Calculated properties

HSE06 on r2SCAN+rVV10 geometries run on gadolinium-doped GaN, hexagonal BN-like polymorph with planarity enforced, 8.33% cation-site doping, lattice-matched in plane to wurtzite (0001), biaxially strained by -1%, one SQS supercell (Ga44Gd4N48) (remark: not checked against measurements; 4f levels left out) finished: valence band offset (this phase's VBM minus the wurtzite film's, aligned on the anions) = 0.10 eV, lowest unoccupied eigenvalue with the wurtzite film's set to zero (anion alignment) = -0.05 eV